Simulation summary

Crystal  Space group  Case  Method  Remark  Result
monoclinic Sc4TeSe5  C2, #5  -  AM05  doubtful: it includes the strain energy of another functional's geometry  formation energy -1.6 eV/atom
monoclinic YSc4AlN6  C2/m, #12  strontium on the scandium site (Sr_Sc) (site 1 of 2), on 1 of 16 sublattice sites  r²SCAN  -  unit-cell edge length a 10.08 angstrom; b 4.587 angstrom; c-axis lattice parameter 6.437 angstrom; average distance from the dopant site to its 6 nearest neighbors 2.482 angstrom; lattice volume change on a per-atom basis 2.215 %
MgCd4S3Te2  I-4m2  (100) surface, 6.5 Å film  GGA-PBEsol  -  electron affinity (EA) 4.0 eV
trigonal ScInGaN3  P-3m1, #164  lead on the scandium site (Pb_Sc), on 1 of 8 sublattice sites  PET-OMat-S (machine-learned potential)  -  substitution energy 6.8 eV
UB2O6  C2  sheet, 3 layers  r2SCAN+D3(BJ)  -  ⟨dNN⟩ 1.484 angstrom; vertical distance between the top and bottom atoms 12.20 angstrom; avg. interlayer spacing 4.358 angstrom
MgNiZn11  P-1  neutral O interstitial, 26-atom cell  HISS  -  DOS near EF (about ±0.4 eV) 0.221 states/eV per atom
monoclinic Pb3S2Se  P2_1/m, #11  (010) surface plane, 12.0-Å-thick slab  MACE-MPA-0 (machine-learned potential)  -  surface energy 0.1 J/m2
tetragonal Nb3W4Mo  P4/mmm, #123  neutral tungsten antisite on the niobium site (W_Nb) (site 1 of 2), 32-atom simulation cell  r²SCAN  -  mean outward displacement of first-shell atoms from the defect site -0.020 angstrom; max. displacement of host atoms 0.021 angstrom
Pt2NiAl4  R-3m  -  DFT-LDA  -  DOS near EF (about ±0.2 eV) 0.398 states/eV per atom
cubic MgHfNiCu  F-43m, #216  (110) surface plane, 8.8-Å-thick slab  r²SCAN  -  electron work function 3.9 eV
triclinic SrAu2SnSeS3  P1, #1  -  PET-MAD-S 1.6 (machine-learned potential)  -  incompressibility 25 GPa
HfTa2Al2  -  film with its surfaces parallel to the (100) planes, thickness ≈ 11 Å, indices referred to the ordered cell, In substituted for the outermost Al  DFT-LDA  -  electron work function 4.6 eV
Pu4As3P  Pm-3m  -  GGA-PBEsol  -  DOS near EF (about ±0.4 eV) 3.029 states/eV per atom; near-EF spin polarization 96.52 %; highest spin moment of any atom 4.628 μ_B
tetragonal Mg2Rh2Si  P4/mbm, #127  -  GGA-PBEsol  -  DOS near EF (about ±0.4 eV) 0.399 states/eV per atom
tetragonal CaFeB  P4/nmm, #129  neutral calcium interstitial (Ca_i), 24-atom simulation cell  r²SCAN  -  max. displacement of host atoms 0.283 angstrom
monoclinic YScTl2Te4  P2/m, #10  neutral yttrium vacancy (V_Y), 32-atom cell, chemical potentials of the pure elements  PET-OMat-S (machine-learned potential)  -  defect formation enthalpy ΔHf 5.2 eV